r2SCAN+rVV10 predicts that C15 TaCr2 has an enthalpy of formation of 0.04 eV atom⁻¹. When it is measured, the formation enthalpy is -27 kJ/mol, or -0.0933 eV/atom (cubic, 298 K).
DFT-r2SCAN gives Sc3MnC4 (No. 71) a B0 of 167 GPa.